Computed values

| Formula | System | Theory | Remark | Result |
|---|---|---|---|---|
| reaction of adsorbed RuH₂ with adsorbed H to form adsorbed RuH and adsorbed H₂ on the Al-terminated (100) facet of RuAl | - | harmonic transition-state theory on r²SCAN+rVV10//rev-vdW-DF2 | the same calculation in rev-vdW-DF2 missed its lab check on barriers; a stray imaginary mode, so a lower structure may lie near; a lower minimum lies just before the saddle; no saddle was found on the path | log10 of the forward rate constant in site⁻¹ s⁻¹ at 200 °C and unit coverages 4.5; log10 of the forward rate constant in site⁻¹ s⁻¹ at 300 °C and unit coverages 6.8; log10 of the forward rate constant in site⁻¹ s⁻¹ at 400 °C and unit coverages 8.4 |
| IrH(PF₃)₄(a) → IrH(PF₃)₃(a) + PF₃(a) on the iridium (111) surface | - | harmonic transition-state theory on r²SCAN+rVV10//rev-vdW-DF2 | the same calculation in rev-vdW-DF2 missed its lab check on barriers; no saddle, as the path falls straight to the products; further bonds break past the saddle | log10 of the forward rate constant in s⁻¹ at 200 °C 13.0; log10 of the forward rate constant in s⁻¹ at 300 °C 13.1; log10 of the forward rate constant in s⁻¹ at 400 °C 13.0; log10 of the backward rate constant in site⁻¹ s⁻¹ at 300 °C and unit coverages -20.3; log10 of the fraction of gas-phase collisions with the surface that lead to reaction at 300 °C 0.0 |
| the reaction TiCpCl3* → TiCl3* + (Cp)* on Al-terminated Al3Ti(110) | - | harmonic transition-state theory on rev-vdW-DF2 | this method missed its lab check on barriers; only an estimate, as no saddle converged | log10 of the forward rate constant in s⁻¹ at 200 °C 6.2; log10 of the forward rate constant in s⁻¹ at 300 °C 7.2; log10 of the forward rate constant in s⁻¹ at 400 °C 7.9; log10 of the backward rate constant in site⁻¹ s⁻¹ at 300 °C and unit coverages 3.8; log10 of the fraction of gas-phase collisions with the surface that lead to reaction at 300 °C -1.9 |
| surface reaction SiBr₃CH₃(ad) → SiBr₃(ad) + CH₃(ad) on Si-terminated MoSi₂(10-11) (hexagonal phase) | - | harmonic transition-state theory on rev-vdW-DF2 | this method missed its lab check on barriers | log10 of the forward rate constant in s⁻¹ at 200 °C -6.0; log10 of the forward rate constant in s⁻¹ at 300 °C -2.7; log10 of the forward rate constant in s⁻¹ at 400 °C -0.4; log10 of the fraction of gas-phase collisions with the surface that lead to reaction at 300 °C -15.1 |
| dissociation of adsorbed SiF₂(CH₃)₂ into adsorbed SiF(CH₃)₂ and F on W(110) | - | harmonic transition-state theory on r²SCAN+rVV10//rev-vdW-DF2 | the same calculation in rev-vdW-DF2 missed its lab check on barriers; DFT didn't follow the whole path | log10 of the forward rate constant in s⁻¹ at 200 °C 9.1; log10 of the forward rate constant in s⁻¹ at 300 °C 9.6; log10 of the forward rate constant in s⁻¹ at 400 °C 10.0; log10 of the backward rate constant in site⁻¹ s⁻¹ at 300 °C and unit coverages 4.6; log10 of the fraction of gas-phase collisions with the surface that lead to reaction at 300 °C -1.6 |
| the reaction Al(CH3)ClI* → Al(CH3)I* + Cl* on Al/Sc-terminated Al3Sc(111) | - | harmonic transition-state theory on optB88-vdW//rev-vdW-DF2 | the same calculation in rev-vdW-DF2 missed its lab check on barriers | log10 of the forward rate constant in s⁻¹ at 200 °C 9.3; log10 of the forward rate constant in s⁻¹ at 300 °C 9.9; log10 of the forward rate constant in s⁻¹ at 400 °C 10.3; log10 of the backward rate constant in site⁻¹ s⁻¹ at 300 °C and unit coverages 9.9; log10 of the fraction of gas-phase collisions with the surface that lead to reaction at 300 °C 0.0 |
| the reaction MoF2* → MoF* + F* on Mo(321) | - | harmonic transition-state theory on r²SCAN+rVV10//rev-vdW-DF2 | the same calculation in rev-vdW-DF2 missed its lab check on barriers | log10 of the forward rate constant in s⁻¹ at 200 °C 12.9; log10 of the forward rate constant in s⁻¹ at 300 °C 12.9; log10 of the forward rate constant in s⁻¹ at 400 °C 12.9; log10 of the backward rate constant in site⁻¹ s⁻¹ at 300 °C and unit coverages 6.5 |
| reaction Ta((CH3)3CN)(N(CH3)2)3* → Ta((CH3)3CN)(CH3NCH2)(N(CH3)2)2* + H* on Al-terminated Al3Ta(110) precovered with 15.1 H per nm² | 1.86 nm² cell | harmonic transition-state theory on RPBE//rev-vdW-DF2 | may be too fast, as any rise to the separated fragments isn't counted; the reactant is unbound in this method, so this means little | log10 of the forward rate constant in s⁻¹ at 200 °C -3.6; log10 of the forward rate constant in s⁻¹ at 300 °C -0.8; log10 of the forward rate constant in s⁻¹ at 400 °C 1.3 |
| the reaction CNH* → CN* + H* on Ru(10-11) | - | harmonic transition-state theory on optB88-vdW//rev-vdW-DF2 | the same calculation in rev-vdW-DF2 missed its lab check on barriers | log10 of the forward rate constant in s⁻¹ at 200 °C 6.4; log10 of the forward rate constant in s⁻¹ at 300 °C 7.6; log10 of the forward rate constant in s⁻¹ at 400 °C 8.5; log10 of the backward rate constant in site⁻¹ s⁻¹ at 300 °C and unit coverages 4.1 |
| surface reaction CH₂NCH(a) → CH₂(a) + HCN(a) on NiSi(010) terminated by both Ni and Si atoms (cell with b < a < c) | - | harmonic transition-state theory on rev-vdW-DF2 | this method missed its lab check on barriers | log10 of the forward rate constant in s⁻¹ at 200 °C 0.8; log10 of the forward rate constant in s⁻¹ at 300 °C 3.2; log10 of the forward rate constant in s⁻¹ at 400 °C 4.8; log10 of the backward rate constant in site⁻¹ s⁻¹ at 300 °C and unit coverages 0.0 |
| the reaction (MeCp)* + O* → cyclo[C(CH2)CHCHCHCH]* + OH* on Pt(111) | - | harmonic transition-state theory on r²SCAN+rVV10//rev-vdW-DF2 | the same calculation in rev-vdW-DF2 missed its lab check on barriers; the barrier may be too low, as DFT didn't follow the whole path | log10 of the forward rate constant in site⁻¹ s⁻¹ at 200 °C and unit coverages 4.0; log10 of the forward rate constant in site⁻¹ s⁻¹ at 300 °C and unit coverages 5.5; log10 of the forward rate constant in site⁻¹ s⁻¹ at 400 °C and unit coverages 6.6; log10 of the backward rate constant in site⁻¹ s⁻¹ at 300 °C and unit coverages 2.6 |
| reaction CH2NH2* → CHNH2* + H* on Si-terminated ZrSi2(021) (axes c < a < b) | - | harmonic transition-state theory on RPBE//rev-vdW-DF2 | - | log10 of the forward rate constant in s⁻¹ at 200 °C -0.3; log10 of the forward rate constant in s⁻¹ at 300 °C 2.0; log10 of the forward rate constant in s⁻¹ at 400 °C 3.6; log10 of the backward rate constant in site⁻¹ s⁻¹ at 300 °C and unit coverages 4.2 |
| conversion of surface-bound cyclo[CCCH₂CH₂CHCHCHCH₂] to cyclo[CCCH₂CH₂CCHCHCH₂] by O adatoms, with OH* as co-product, on Rh(211) | - | harmonic transition-state theory on r²SCAN+rVV10//rev-vdW-DF2 | the same calculation in rev-vdW-DF2 missed its lab check on barriers; the slab's lower magnetic state isn't used | log10 of the forward rate constant in site⁻¹ s⁻¹ at 200 °C and unit coverages -4.3; log10 of the forward rate constant in site⁻¹ s⁻¹ at 300 °C and unit coverages -1.3; log10 of the forward rate constant in site⁻¹ s⁻¹ at 400 °C and unit coverages 0.7; log10 of the backward rate constant in site⁻¹ s⁻¹ at 300 °C and unit coverages -1.1 |
| reaction NbCp(CO)4* → Nb(CO)4* + (Cp)* on Si-terminated NbSi2(10-12) | - | harmonic transition-state theory on r²SCAN+rVV10//rev-vdW-DF2 | the same calculation in rev-vdW-DF2 missed its lab check on barriers; the barrier may be far too high, as the path may not begin at the reactant's lowest pose | log10 of the forward rate constant in s⁻¹ at 200 °C 0.5; log10 of the forward rate constant in s⁻¹ at 300 °C 2.7; log10 of the forward rate constant in s⁻¹ at 400 °C 4.3; log10 of the fraction of gas-phase collisions with the surface that lead to reaction at 300 °C -1.9 |
| NH* dissociation to H* and N* on the Si-terminated TaSi₂(10-12) surface | - | harmonic transition-state theory on optB88-vdW//rev-vdW-DF2 | the same calculation in rev-vdW-DF2 missed its lab check on barriers; the surface itself rearranges | log10 of the forward rate constant in s⁻¹ at 200 °C -1.3; log10 of the forward rate constant in s⁻¹ at 300 °C 1.3; log10 of the forward rate constant in s⁻¹ at 400 °C 3.1; log10 of the backward rate constant in site⁻¹ s⁻¹ at 300 °C and unit coverages 2.1 |
| the reaction CCCC* → 2 C2* on Si-terminated MnP-type RhSi(011) (axes b < a < c) | - | harmonic transition-state theory on r²SCAN+rVV10//rev-vdW-DF2 | the same calculation in rev-vdW-DF2 missed its lab check on barriers | log10 of the forward rate constant in s⁻¹ at 200 °C -10.7; log10 of the forward rate constant in s⁻¹ at 300 °C -6.7; log10 of the forward rate constant in s⁻¹ at 400 °C -3.8; log10 of the backward rate constant in site⁻¹ s⁻¹ at 300 °C and unit coverages -1.3 |
| Cl atom transfer from adsorbed SiCl₂I₂ to the Si-terminated CoSi₂(111) surface, leaving SiClI₂* | - | harmonic transition-state theory on optB88-vdW//rev-vdW-DF2 | the same calculation in rev-vdW-DF2 missed its lab check on barriers | log10 of the forward rate constant in s⁻¹ at 200 °C 3.3; log10 of the forward rate constant in s⁻¹ at 300 °C 5.1; log10 of the forward rate constant in s⁻¹ at 400 °C 6.4; log10 of the backward rate constant in site⁻¹ s⁻¹ at 300 °C and unit coverages -1.8; log10 of the fraction of gas-phase collisions with the surface that lead to reaction at 300 °C -6.5 |
| surface reaction AlH(CH₃)₂Cl* + Ti(CH₃)Cl₂* → Al(CH₃)₂Cl* + TiH(CH₃)Cl₂* on the Al-terminated γ-TiAl(110) surface | - | harmonic transition-state theory on RPBE//rev-vdW-DF2 | a bond is so stretched that an adsorbate may be little more than its pieces; may include the slab's own magnetism; the saddle is only one stage's, and another may be higher; the barrier may be far too high, as the path may not begin at the reactant's lowest pose; the path may not begin at the reactant's pose; DFT didn't follow the whole path | log10 of the forward rate constant in site⁻¹ s⁻¹ at 200 °C and unit coverages 5.3; log10 of the forward rate constant in site⁻¹ s⁻¹ at 300 °C and unit coverages 6.4; log10 of the forward rate constant in site⁻¹ s⁻¹ at 400 °C and unit coverages 7.3 |
| the reaction cyclo[CCHCH2CHCHCH]* → cyclo[CCHCHCHCHCH]* + H* on Co(0001) | - | harmonic transition-state theory on rev-vdW-DF2 | this method missed its lab check on barriers | log10 of the forward rate constant in s⁻¹ at 200 °C 8.0; log10 of the forward rate constant in s⁻¹ at 300 °C 8.9; log10 of the forward rate constant in s⁻¹ at 400 °C 9.5; log10 of the backward rate constant in site⁻¹ s⁻¹ at 300 °C and unit coverages 3.5 |
| ring-opening of surface-bound cyclo[CCHCHCHCHCH] into CHCHCHCHCHC* on the nitrogen/titanium-terminated (100) facet of TiN | - | harmonic transition-state theory on r²SCAN+rVV10//rev-vdW-DF2 | the same calculation in rev-vdW-DF2 missed its lab check on barriers | log10 of the forward rate constant in s⁻¹ at 200 °C -11.0; log10 of the forward rate constant in s⁻¹ at 300 °C -7.0; log10 of the forward rate constant in s⁻¹ at 400 °C -4.3; 300 °C reverse rate constant, log10(k/s⁻¹) 9.9 |
| reaction Ni(acac)2* + H* → Ni(acac)* + Hacac* on Si-terminated NiSi2(111) | Hacac: acetylacetone (enol), acac: acetylacetonate | harmonic transition-state theory on r²SCAN+rVV10//rev-vdW-DF2 | the same calculation in rev-vdW-DF2 missed its lab check on barriers; the path may rise further; only an estimate, as no saddle converged | log10 of the forward rate constant in site⁻¹ s⁻¹ at 200 °C and unit coverages -1.0; log10 of the forward rate constant in site⁻¹ s⁻¹ at 300 °C and unit coverages 1.0; log10 of the forward rate constant in site⁻¹ s⁻¹ at 400 °C and unit coverages 2.4; log10 of the backward rate constant in site⁻¹ s⁻¹ at 300 °C and unit coverages -5.1 |
| CHNH₂(ads) → NH₂(ads) + CH(ads) on Si-terminated t-WSi₂(112) | - | harmonic transition-state theory on optB88-vdW//rev-vdW-DF2 | the same calculation in rev-vdW-DF2 missed its lab check on barriers; the surface itself rearranges | log10 of the forward rate constant in s⁻¹ at 200 °C 7.0; log10 of the forward rate constant in s⁻¹ at 300 °C 8.0; log10 of the forward rate constant in s⁻¹ at 400 °C 8.7; log10 of the backward rate constant in site⁻¹ s⁻¹ at 300 °C and unit coverages -6.1 |
| *CH₃N(CH₂)CH₂ → *CH₃N(CH)CH₂ + *H on the Al/Ir-terminated IrAl(110) facet | - | harmonic transition-state theory on rev-vdW-DF2 | this method missed its lab check on barriers | log10 of the forward rate constant in s⁻¹ at 200 °C 4.0; log10 of the forward rate constant in s⁻¹ at 300 °C 5.6; log10 of the forward rate constant in s⁻¹ at 400 °C 6.7; log10 of the backward rate constant in site⁻¹ s⁻¹ at 300 °C and unit coverages 1.2 |
| *CH₃N(CH₂)CH₂CH₂N(CH₃)CH₃ → *CH₃N(CH)CH₂CH₂N(CH₃)CH₃ + *H on the Al/Co-terminated CoAl(110) facet | - | harmonic transition-state theory on RPBE//rev-vdW-DF2 | - | log10 of the forward rate constant in s⁻¹ at 200 °C 11.0; log10 of the forward rate constant in s⁻¹ at 300 °C 11.4; log10 of the forward rate constant in s⁻¹ at 400 °C 11.7; log10 of the backward rate constant in site⁻¹ s⁻¹ at 300 °C and unit coverages 4.4 |
| dissociation of adsorbed SiI₂OCH(CH₃)₂ into adsorbed CH₃CH(CH₃)O and SiI₂ on the Si-terminated C54 TiSi₂(111) surface | - | harmonic transition-state theory on r²SCAN+rVV10//rev-vdW-DF2 | the same calculation in rev-vdW-DF2 missed its lab check on barriers | log10 of the forward rate constant in s⁻¹ at 200 °C 7.0; log10 of the forward rate constant in s⁻¹ at 300 °C 8.0; log10 of the forward rate constant in s⁻¹ at 400 °C 8.8; log10 of the backward rate constant in site⁻¹ s⁻¹ at 300 °C and unit coverages 10.0 |
| conversion of surface-bound cyclo[C(CHCH₂)CHCHCHCH] to cyclo[C(CHCH)CHCHCHCH] by O adatoms, with OH* as co-product, on Ni(111) | - | harmonic transition-state theory on rev-vdW-DF2 | this method missed its lab check on barriers | log10 of the forward rate constant in site⁻¹ s⁻¹ at 200 °C and unit coverages 1.4; log10 of the forward rate constant in site⁻¹ s⁻¹ at 300 °C and unit coverages 3.5; log10 of the forward rate constant in site⁻¹ s⁻¹ at 400 °C and unit coverages 4.9; log10 of the backward rate constant in site⁻¹ s⁻¹ at 300 °C and unit coverages 5.1 |
| TaNCl₂* → TaCl₂* + N* on ε-TaN(10-11) (N-terminated) | - | harmonic transition-state theory on RPBE//rev-vdW-DF2 | the saddle has no imaginary mode on a rigid slab | log10 of the forward rate constant in s⁻¹ at 200 °C -4.0; log10 of the forward rate constant in s⁻¹ at 300 °C -1.1; log10 of the forward rate constant in s⁻¹ at 400 °C 1.0; log10 of the backward rate constant in site⁻¹ s⁻¹ at 300 °C and unit coverages 7.8 |
| the reaction CH3NH* → CH2NH* + H* on Al/Ni-terminated NiAl(110) | - | harmonic transition-state theory on optB88-vdW//rev-vdW-DF2 | the same calculation in rev-vdW-DF2 missed its lab check on barriers | log10 of the forward rate constant in s⁻¹ at 200 °C 2.1; log10 of the forward rate constant in s⁻¹ at 300 °C 3.9; log10 of the forward rate constant in s⁻¹ at 400 °C 5.2; log10 of the backward rate constant in site⁻¹ s⁻¹ at 300 °C and unit coverages 7.3 |
| the reaction RhCl* + H* → Rh* + HCl* on Al/Rh-terminated RhAl(110) | - | harmonic transition-state theory on rev-vdW-DF2 | this method missed its lab check on barriers | log10 of the forward rate constant in site⁻¹ s⁻¹ at 200 °C and unit coverages -2.6; log10 of the forward rate constant in site⁻¹ s⁻¹ at 300 °C and unit coverages 0.3; log10 of the forward rate constant in site⁻¹ s⁻¹ at 400 °C and unit coverages 2.3; log10 of the backward rate constant in site⁻¹ s⁻¹ at 300 °C and unit coverages 11.4 |
| elementary step CH₃CHCH₂* → CH₂CHCH₂* + H* on the Si-terminated (011) surface of PtSi (axes b < a < c) | - | harmonic transition-state theory on optB88-vdW//rev-vdW-DF2 | the same calculation in rev-vdW-DF2 missed its lab check on barriers; no saddle, as the path falls straight to the products | log10 of the forward rate constant in s⁻¹ at 200 °C 1.9; log10 of the forward rate constant in s⁻¹ at 300 °C 3.8; log10 of the forward rate constant in s⁻¹ at 400 °C 5.2; log10 of the backward rate constant in site⁻¹ s⁻¹ at 300 °C and unit coverages 3.6; log10 of the fraction of gas-phase collisions with the surface that lead to reaction at 300 °C -0.2 |